Simulation summary

According to r²SCAN + spin-orbit coupling, Cu4TiSe4 [I-42m] (remark: The undoped crystal's own electrons and holes change the coefficient by 10 μV/K or more up to 10¹⁸ per cm³ at 900 K, and the second set's often at heavier doping and lower temperature too. Those values hang on the gap, and on giving electrons and holes the same relaxation time. r2SCAN usually makes a gap too narrow. HSE06 gives these bands a gap of 2.05 eV) has an intrinsic Seebeck coefficient along the a axis at 900 K of 120 μV K⁻¹ and a Seebeck coefficient along c at zero doping and T = 900 K of -153 μV K⁻¹. According to r²SCAN + spin-orbit coupling, holes in half-Heusler TaFeSb (remark: The undoped crystal's own electrons and holes change the coefficient by 10 μV/K or more up to 10¹⁸ per cm³ at 900 K, and the second set's often at heavier doping and lower temperature too. Those values hang on the gap, and on giving electrons and holes the same relaxation time. HSE06 gives these bands a gap of 1.57 eV) has a thermoelectric power (TEP) at 300 K with doping of 1e+18 per cubic centimetre of 641 μV K⁻¹, a thermoelectric power (TEP) at 300 K with doping of 1e+19 per cubic centimetre of 444 μV K⁻¹, a thermoelectric power (TEP) at 300 K with doping of 1e+20 per cubic centimetre of 255 μV K⁻¹ and a thermoelectric power (TEP) at 300 K with doping of 1e+21 per cubic centimetre of 108 μV K⁻¹. At the r²SCAN + spin-orbit coupling level, holes in SrCaZnAsP [Cmc21] (remark: The undoped crystal's own electrons and holes change the coefficient by 10 μV/K or more up to 10¹⁸ per cm³ at 900 K, and the second set's often at heavier doping and lower temperature too. Those values hang on the gap, and on giving electrons and holes the same relaxation time. r2SCAN usually makes a gap too narrow. HSE06 gives these bands a gap of 1.39 eV) shows a thermoelectric power (TEP) at 600 K with doping of 1e+18 per cubic centimetre of 552 μV K⁻¹, a thermoelectric power (TEP) at 600 K with doping of 1e+19 per cubic centimetre of 357 μV K⁻¹, a thermoelectric power (TEP) at 600 K with doping of 1e+20 per cubic centimetre of 182 μV K⁻¹ and a thermoelectric power (TEP) at 600 K with doping of 1e+21 per cubic centimetre of 73 μV K⁻¹. At the DFT (r2SCAN) level, ZnIn2Se3S [P1] shows a Fröhlich coupling constant αh of 0.96 and a dimensionless Fröhlich coupling strength for conduction electrons of 0.47. At the DFT (r2SCAN) level, cristobalite-like BPO4 (remark: without LO-TO splitting) shows a top zone-centre optical mode of 1128 1/cm. According to r²SCAN+U and HSE06, NiPtF6 [P-31c] has an optical permittivity ε_opt of 2.93, an ionic dielectric constant of 1.81, an index of refraction (n) of 1.71, a linear birefringence of 0.034, a below-bandgap Fresnel reflectance of 0.069 and an αel of 8.76 Å³ per formula unit. At the r²SCAN + spin-orbit coupling level, holes in Cs2Pt3Se4 [Fmmm] shows a thermoelectric power (TEP) at 300 K with doping of 1e+18 per cubic centimetre of 490 μV K⁻¹, a thermoelectric power (TEP) at 300 K with doping of 1e+19 per cubic centimetre of 296 μV K⁻¹, a thermoelectric power (TEP) at 300 K with doping of 1e+20 per cubic centimetre of 126 μV K⁻¹ and a thermoelectric power (TEP) at 300 K with doping of 1e+21 per cubic centimetre of 52 μV K⁻¹. At the DFT (r2SCAN) level, Zn2GaCr3Se8 [R-3m] (temp. 600 K) shows an intragrain lattice thermal conductivity along a for a grain size of 100 nm of 2.3 W/m·K, a κL along b in a single 100 nm grain of 2.3 W/m·K and a lattice thermal conductivity κL of an individual 100 nm crystallite along the c axis of 2.2 W/m·K. According to hybrid DFT (HSE06), CdGe2O5 [P-1] has an optical permittivity ε_opt of 3.69, an index of refraction (n) of 1.92, a linear birefringence of 0.058, a below-bandgap Fresnel reflectance of 0.099 and an αel of 10.1 Å³ per formula unit. According to DFT (r2SCAN), AgNi2VS4 [P-42m] has a vibrational free energy at 50 K of 40 meV per atom, a vibrational free energy at 100 K of 36 meV per atom, a vibrational free energy at 200 K of 19 meV per atom, a vibrational free energy at 298 K of -8 meV per atom, a vibrational free energy at 600 K of -133 meV per atom and a vibrational free energy at 1000 K of -356 meV per atom. At the r²SCAN+U level, Cr2(PO4)(P2O7) [C2/c] (at 300 K) shows a median free path of the heat carriers of 45 nm, a thermal-conductivity-weighted median phonon group velocity of 4.1 km/s and a κ-weighted median phonon relaxation time of 10 ps. According to HSE06 + spin-orbit coupling, electrons in the conduction band of tetragonal double perovskite Sr2ZnWO6 has a thermoelectric power (TEP) at 300 K with doping of 1e+18 per cubic centimetre of -689 μV K⁻¹, a thermoelectric power (TEP) at 300 K with doping of 1e+19 per cubic centimetre of -491 μV K⁻¹, a thermoelectric power (TEP) at 300 K with doping of 1e+20 per cubic centimetre of -296 μV K⁻¹ and a thermoelectric power (TEP) at 300 K with doping of 1e+21 per cubic centimetre of -130 μV K⁻¹. At the r²SCAN+U and HSE06 level, PbCrO(BO3) [Pnma] shows a wavenumber of the most intense infrared band of 1233 1/cm, an IR intensity of the most intense mode of 1833 km/mol, a sum of IR intensities of 6589 km/mol and a largest ωLO among the polar modes of 1332 1/cm. According to r²SCAN+rVV10, In2SeS2 [I41md] has a vibrational free energy at 50 K of 31 meV per atom, a vibrational free energy at 100 K of 25 meV per atom, a vibrational free energy at 200 K of 1 meV per atom, a vibrational free energy at 298 K of -32 meV per atom, a vibrational free energy at 600 K of -178 meV per atom and a vibrational free energy at 1000 K of -430 meV per atom. According to DFT (r2SCAN), alpha-MnAs has a centroid of the Mn-projected phonon DOS of 173 1/cm and a centroid of the As-projected phonon DOS of 150 1/cm. According to DFT (r2SCAN), Al17O21N3 [P1] (remark: signs depend on the cell's orientation) has a piezoelectric tensor component e31 of 0.02 C m⁻², a piezoelectric tensor component e32 of 0.04 C m⁻², a piezoelectric tensor component e33 of 0.02 C m⁻², a piezoelectric tensor component e34 of 0.02 C m⁻², a piezoelectric tensor component e35 of -0.13 C m⁻² and a piezoelectric tensor component e36 of 0.01 C m⁻².